## LiN3 (R-3m)
DFT (PBEsol) results
lowest optical phonon at the zone centre (negative if imaginary): 114.1 cm⁻¹
mean electronic relative permittivity: 2.830
long-wavelength refractive index (mean over directions): 1.682
birefringence (extraordinary less ordinary index): 0.566

## Zn4HgCd3S8 (R3m)
Stillinger-Weber (force field) results
lowest optical phonon at the zone centre (negative if imaginary): 28.57 cm⁻¹

## NbTaN (P4/nmm)
DFT (PBEsol) results
lowest optical phonon at the zone centre (negative if imaginary): 100.0 cm⁻¹

## VTiW2O8 (Cmmm)
PET-OMat-S (machine-learned potential) results
remark: not the ground state; doubtful: it relaxed to a cell whose proportions differ from the given one's by over 8%
lowest optical phonon at the zone centre (negative if imaginary): 126.8 cm⁻¹

## MgPt3 (I4/mmm)
EAM (force field) results
lowest optical phonon at the zone centre (negative if imaginary): 100.4 cm⁻¹

## Ca3In3Sn2VO14 (P321)
PET-OMAD-S+D3(BJ) (machine-learned potential) results
lowest optical phonon at the zone centre (negative if imaginary): -124.2 cm⁻¹

## Al3MgSr (I-4m2)
DFT (r2SCAN) results
lowest optical phonon at the zone centre (negative if imaginary): 119.4 cm⁻¹

## Fe2ThSi2 (I4/mmm), -2.4% axial strain in the [100] direction
DFT (r2SCAN) results
lowest optical phonon at the zone centre (negative if imaginary): 131.2 cm⁻¹